Task: estimate the r2SCAN meta-GGA result for GaPSZn [R3m].
Answer: energy separation ΔE to the next valence band 0.00 eV

Q: What does r2SCAN+rVV10 give for potassium actinium zirconium sulfide (K3Ac3ZrS8) [R-3m]?
A: The energy separation ΔE to the next valence band is 0.00 eV.

Q: What does r2SCAN+rVV10 give for Cs2CdSnSe4 [I-42m]?
A: The energy separation ΔE to the next valence band is 0.00 eV.

Task: estimate the r2SCAN+rVV10 result for PSrTe3 [P21/c].
Answer: energy separation ΔE to the next valence band 0.00 eV

Q: What does r2SCAN meta-GGA give for BLaSe3 [P21/c]?
A: The energy separation ΔE to the next valence band is 0.22 eV.

Q: What does r2SCAN meta-GGA give for AgO5SeTl [C2/c]?
A: The energy separation ΔE to the next valence band is 0.00 eV.

Task: estimate the r2SCAN meta-GGA result for magnesium cadmium oxide (MgCd2O3) [Cmc21].
Answer: energy separation ΔE to the next valence band 0.00 eV

Task: estimate the r2SCAN+rVV10 result for C12H16N2OS [P-1].
Answer: energy separation ΔE to the next valence band 0.05 eV

Task: estimate the r2SCAN meta-GGA result for sodium gold oxide (Na5AuO4) [C2/m].
Answer: energy separation ΔE to the next valence band 0.13 eV

Q: What does r2SCAN meta-GGA give for SrBe2H6 [C2/m]?
A: The energy separation ΔE to the next valence band is 0.48 eV.

Q: What does r2SCAN meta-GGA give for lutetium copper sulfide (LuCu3S3) [R-3]?
A: The energy separation ΔE to the next valence band is 0.00 eV.

Task: estimate the r2SCAN meta-GGA result for sodium thallium indium oxide (Na2TlInO4) [P2/m].
Answer: energy separation ΔE to the next valence band 0.00 eV

Task: estimate the r2SCAN+rVV10 result for rubidium strontium lanthanum bromide (RbSr2LaBr8) [P2/m].
Answer: energy separation ΔE to the next valence band 0.18 eV

Q: What does r2SCAN+rVV10 give for C12H20Si2 [C2221]?
A: The energy separation ΔE to the next valence band is 0.00 eV.

Q: What does r2SCAN+rVV10 give for cubic diantimony trioxide?
A: The energy separation ΔE to the next valence band is 0.00 eV.

Q: What does r2SCAN meta-GGA give for francium barium niobium oxide (FrBa2Nb3O10) [P4/mmm]?
A: The energy separation ΔE to the next valence band is 0.00 eV.

Q: What does r2SCAN+rVV10 give for lanthanum silver antimonide (La3Ag3Sb4) [I-43d]?
A: The energy separation ΔE to the next valence band is 0.00 eV.

Q: What does r2SCAN meta-GGA give for Rb3Tl3GeO8 [R-3m]?
A: The energy separation ΔE to the next valence band is 0.02 eV.

Q: What does r2SCAN meta-GGA give for CsKZnSn [P21/m]?
A: The energy separation ΔE to the next valence band is 0.76 eV.

Task: estimate the r2SCAN meta-GGA result for barium silver oxide (BaAg2O4) [I41/a].
Answer: energy separation ΔE to the next valence band 0.00 eV

Task: estimate the r2SCAN meta-GGA result for Ba4Sr2Y3Sb3O18 [P1].
Answer: energy separation ΔE to the next valence band 0.00 eV

Q: What does r2SCAN+rVV10 give for Cl3RbS [P-1]?
A: The energy separation ΔE to the next valence band is 0.26 eV.

Task: estimate the r2SCAN meta-GGA result for Bi4Nb2O11 [P-1].
Answer: energy separation ΔE to the next valence band 0.01 eV

Task: estimate the r2SCAN+rVV10 result for rubidium lutetium phosphide (Rb3LuP2) [Ibam].
Answer: energy separation ΔE to the next valence band 0.33 eV

Q: What does r2SCAN+rVV10 give for cesium mercury chloride (Cs4Hg3Cl10) [I4/mmm]?
A: The energy separation ΔE to the next valence band is 0.06 eV.

Q: What does r2SCAN meta-GGA give for Nb3O14PSr4 [P1]?
A: The energy separation ΔE to the next valence band is 0.66 eV.

Q: What does r2SCAN+rVV10 give for strontium aluminum arsenide (Sr3Al2As4) [Pnnm]?
A: The energy separation ΔE to the next valence band is 0.00 eV.

Q: What does r2SCAN meta-GGA give for lithium hexafluorogallate [C2/c]?
A: The energy separation ΔE to the next valence band is 0.00 eV.

Task: estimate the r2SCAN meta-GGA result for B2MgO6Pt [R-3].
Answer: energy separation ΔE to the next valence band 0.46 eV

Q: What does r2SCAN+rVV10 give for K2Pb3Br8 [C2/m]?
A: The energy separation ΔE to the next valence band is 0.01 eV.

Task: estimate the r2SCAN meta-GGA result for CsNaZnH4 [P21/m].
Answer: energy separation ΔE to the next valence band 0.10 eV

Task: estimate the r2SCAN+rVV10 result for C22H16O [P-1].
Answer: energy separation ΔE to the next valence band 0.12 eV